Compound; Case; Method; Remark; Initial-state contribution to the O 1s binding energy shift from the average over O atoms in the defect-free film [eV]; ΔE_B(O 1s, initial state) with respect to the same site in the defect-free cell [eV]
InGaZnO4 in a low-density amorphous state at 5.24 g/cm³; "O atom (bonded to 1 In, 1 Ga and 1 Zn; 3.53 Å from the defect) at interstitial H (charge -1; as H on metal; nearest metals Ga at 1.5 Å, Ga at 2.8 Å, Zn at 3.0 Å, Ga at 3.1 Å and Zn at 3.7 Å)"; r2SCAN meta-GGA; "not checked against measurements; a learned potential made the glass; usually not the lowest form at this charge; without the cell's charged background, about 0.2 eV higher per unit of positive charge; with the core hole its sign may differ"; -0.76; -0.02